Computed values

- bare amorphous HfO2 substrate, reaction [C6H6N]* + Ru(tmm)(CO)3 → [C6H6N]Ru(tmm)(CO)2* + CO (Ru(tmm)(CO)3 = tricarbonyl(trimethylenemethane)ruthenium) at a full inhibitor layer of aniline (bound by aniline → C6H6N* + H*; 1.7 per nm²), less one molecule per cell,, 1.19 nm² supercell, gas pressure 10 Pa: transition-state theory on optB88-vdW//r2SCAN+rVV10 (remark: not checked against measurements; an unconfirmed saddle; one patch of a glass that a learned potential made; the reference layer relaxed to a lower form; with estimated vibrations) log10 of net reaction events per site per second at 150 °C, disregarding competing reactions -6.6, log10 of net reaction events per site per second at 250 °C, disregarding competing reactions -5.4, log10 of net reaction events per site per second at 350 °C, disregarding competing reactions -4.6